With r2SCAN, we obtain for TlCrO₄Br (C2/m, #12) a volume of 18.9 Å³/atom. With r2SCAN, we obtain for K₂Cr₄O₁₃ (Pc, #7) a mean Bader basin volume (K) of 19.7 Å³, a mean Bader basin volume (Cr) of 7.3 Å³ and a mean Bader basin volume (O) of 17.7 Å³. Calculations on Ni₂ZnAl (P4/mmm, #123) with r2SCAN yield a plasma frequency of 6.27 eV, a rms Fermi velocity of 5.99 ×10⁵ m/s, a resistivity times mean free path of 7.68 ×10⁻¹⁶ Ω m², a lowest plasma frequency of 6.26 eV, a highest plasma frequency of 6.28 eV and a resistivity times mean free path along best axis of 7.63 ×10⁻¹⁶ Ω m². With r2SCAN, we obtain for BaSrPdPt (Amm2) a resistivity times mean free path along worst axis of 496 ×10⁻¹⁶ Ω m².